hydroxylated α-cristobalite SiO2(101) with 4.9 single silanols per nm², reaction O-Si(SiCl3)Cl2* + H2O + H2O → O-Si(SiCl3)Cl(OH)* + HCl + H2O (co-reactant's ligand exchange; following O-H* + Si2Cl6 → O-Si(SiCl3)Cl2* + HCl; the grafted Si is bonded to one O of the surface; SiCl3 = trichlorosilyl), 1.63 nm² simulation cell by HSE06-D3(BJ)//r2SCAN+rVV10 (remark: not checked against measurements) → co-adsorption energy of both molecules before reaction, negative if bound -1.15 eV, energy of the separated products relative to the separated reactants 0.14 eV, energy of the separated products relative to the separated reactants, at the best site found -0.22 eV, pre-desorption reaction energy, from separated reactants to adsorbed products -0.64 eV, total desorption energy of the two gaseous products 0.79 eV